r2SCANh gives Cu₃BSe₄ (I4̄2m, No. 121) a cell volume per atom of 18 Å³/atom.

PBEsol gives the Au₆Pd(202̄5) surface (R3̄m, No. 166) a surface energy γ of 1.3 J/m2.

r²SCAN gives the NbTi₅C₃(001) surface (C2/m, No. 12) a surface energy γ of 2.0 J/m2.

r²SCAN predicts that NbVO5 (Pnma) has a cell volume per atom of 16 Å³/atom.

PBEsol predicts that the antiperovskite TlCa₃N(211) surface has a workfunction of 2.6 eV.

HSE06 gives Sc₇GeS₅ (Cmcm, No. 63) a calculated VBM–CBM gap of 0.0 eV.

r²SCAN predicts that an interstitial oxygen atom (Oᵢ) in Ag₃Pt₇ (Amm2, No. 38) has a binding energy of a single interstitial O atom of -0.98 eV, a volume change on inserting one O atom of 12.8 Å³ and a Δμ_tot of the cell upon incorporation of a single O atom of 0.00 Bohr magnetons.

r²SCAN predicts that the Dy₃SiS₂(103) surface (Immm, No. 71) has a r2SCAN molecular adsorption energy of NH₃ of -0.96 eV.

RPBE gives the Pd₃B(001) surface (Pnma, No. 62) a surface energy γ of 1.1 J/m2.

r²SCAN predicts that In₃AgGd₂ (Pmm2, No. 25) has a net spin moment of 0.0 μB per atom.

PBEsol gives the η-Ta₂N₃(201) surface a surface energy γ of 2.2 J/m2.

r²SCAN gives the (20-21) surface of Ni3InGa2 (P6/mmm) (no spin) a workfunction of 4.5 eV.